First-principles data

At the PBEsol level, neutral Li at an interstitial site (Li$_\text{i}$) in cubic cadmium peroxide (Pa-3) (24-site supercell, μ_Cd at the Cd-rich limit) shows a defect formation energy of -0.83 eV.
According to SevenNet-l3i5 (machine-learned potential), Nb5Ge (Cmmm) (remark: doubtful: it relaxed to a cell whose proportions differ from the given one's by over 8%; without LO-TO splitting) has a highest phonon wavenumber at q = 0 (without LO–TO splitting) of 208 cm^-1.
At the r2SCAN level, Ge substituting for Mn (next to 4 Co and 4 Mn) in Mn2CoAl (F-43m) (1 in 16) shows a unit cell dimension a of 5.917 angstrom, an average distance from the dopant site to its 8 nearest neighbors of 2.480 angstrom and a ΔV/V (per-atom volumes) of 0.546 %.
According to PET-MAD-S 1.6 (machine-learned potential), the (100) surface plane of CsRbH$_{2}$Cl$_{4}$ (I422) (3.6 Å thick) has a surface formation energy of 0.16 J/m^2.
At the MGGAC level, the (100) surface of MgHg4SeTe4 (Imm2) (6.8 Å film) shows a calculated energy gap of 1.57 eV.
At the PBEsol+D3 level, GeSeTe (I212121) (remark: doubtful: it relaxed to a cell whose proportions differ from the given one's by over 8%) shows an average volume per atom of 29.0 Å³/atom.
At the PET-OMat-S (machine-learned potential) level, a neutral missing Al atom (V$_\text{Al}$) in Ti$_{2}$Co$_{3}$Al (P4/mmm) (24-atom host supercell, chemical potentials taken from the elemental phases) shows a defect formation energy of 2.84 eV.
According to optB88-vdW, HfS2 (C2/m) has a hole eff. mass (directional harmonic avg.) of 0.788 m_0.